First-principles data

silicon-I, Cr–Au defect pair (Cr$_\text{i}$–Au$_\text{Si}$), net spin 3 μB at charge 0 and 4 μB at charge -1 / HSE06 / charge-state transition level (0/-1) referenced to the VBM: 1.02 eV / charge-state transition level (0/-1) under the CBM: 0.12 eV
amorphous Ga-Zn-O with Ga:Zn = 1:5, Zn atom (bonded to 4 O; 3.07 Å from the defect) at interstitial H (charge -1; as a hydroxyl; nearest metals Ga at 2.2 Å, Ga at 2.5 Å, Zn at 2.6 Å, Zn at 2.6 Å and Zn at 2.9 Å) / LAK on r2SCAN geometries (remark: such values missed their lab check; a learned potential made the glass; it may ionize in a larger cell; metals trap two of the electrons, and in HSE06 such forms are almost never as stable as charge +1) / ⁶⁷Zn NQCC (C_Q): 33.9 MHz
near-interfacial V_Si center in a SiO$_{2}$-on-Si(111) stack, 8.0 Å into the Si from interface 1, at a site bonded to 4 Si / HSE06 (remark: one site in one model; this method missed its lab check) / isotropic 29Si hyperfine splitting constant of the atom bearing the most spin density, in the +1 charge state: -247.5 MHz
bare W(110), P atom (bonded to 3 H, and to W of the surface) of intact adsorbed PH3, coverage 0.88 per nm² / r2SCAN ΔSCF on r2SCAN+rVV10 geometries (remark: not checked against measurements; at best metastable, as a reacted form is lower) / work-function-corrected P 2p3/2 binding energy shift vs. P with 3 bonded H neighbours in PH$_{3}$ vapour (Φ of the adsorbate-free surface added): -1.49 eV / initial-state P 2p3/2 binding energy shift (vs. P bound to 3 H in gaseous PH$_{3}$, work function of the adsorbate-free surface added): 1.76 eV / final-state (FS) term of the P 2p3/2 CLS (ref. P bound to 3 H in PH$_{3}$ gas, adsorbate-free surface WF added): -3.25 eV
(CH$_{3}$)$_{3}$CNH$_{2}$ on the (111) surface of iridium precovered with 2.9 CH$_{2}$CHCH$_{2}$ species per nm², 1.03 nm² cell / r2SCAN+rVV10//rev-vdW-DF2 (remark: the same calculation in rev-vdW-DF2 missed its lab check on clean surfaces) / adsorption energy E$_{ads}$ (negative = bound): -1.33 eV / adsorption energy relative to that on the clean surface (positive = destabilized): 0.50 eV
cubic HfC (hafnium carbide) [Fm$\bar{3}$m], in tension along [100], other stresses relaxed / r2SCAN (remark: past the first instability in r2SCAN) / frequency of the softest non-translational phonon mode in a small supercell under 10% tensile strain (negative values denote imaginary modes): -2.16 THz / frequency of the softest non-translational phonon mode in a small supercell under 15% tensile strain (negative values denote imaginary modes): -4.67 THz
bare Mo(110), N atom (in C8H21N2Si; bonded to H, C and Si, and to Mo of the surface; one of 2 alike) of reacted SiH2(NHtBu)2 (split into C8H21N2Si (on Mo) and H (on Mo)), coverage 0.65 per nm² / PBEsol ΔSCF on r2SCAN+rVV10 geometries (remark: its lab check passed, but had no case like this; other products may be lower) / N 1s core-level binding energy (CLBE, Fermi-level reference, aligned to one measured peak): 398.70 eV
breaking of the Ge-O bond in a cluster model of GeO$_{2}$, Ge(OGeH$_{3}$)(OH)$_{2}$-OGeH$_{3}$, by HF with H$_{3}$O⁺ participation in the aqueous phase, 3 further explicit waters, etchant at 1 mol/L, its parts already together, associative path / LC-ωPBE-D3(BJ)/SMD//B3LYP-D4 (remark: this method missed its lab check) / Gibbs free energy of activation ΔG‡ at 25 °C for the greatest climb from the reactants or any previously reached minimum: 35.8 kJ/mol / log10 of the pseudo-first-order Eyring rate constant per bond in s⁻¹ at 25 °C and 1 mol/L preassociated etchant: 6.5